Simulation summary

Calculations on Zn in an interstitial position (Zn<sub>i</sub>) in X2-Sc<sub>2</sub>SiO<sub>5</sub> [C2/c, No. 15] with the study of a defect (r2SCAN, against HSE06's band edges) yield a mid-gap defect formation energy in the most favourable chemical-potential limit of 1.49 eV and an interstitial formation energy at mid-gap (elemental reference) of 1.49 eV.
With the study of a defect (r2SCAN, against HSE06's band edges, with one trapped carrier's self-interaction removed), we obtain for Sn replacing Ta (Sn<sub>Ta</sub>) in BaTa<sub>6</sub>O<sub>16</sub> [Amm2, No. 38] a mid-gap defect formation energy in the most favourable chemical-potential limit of 0.48 eV.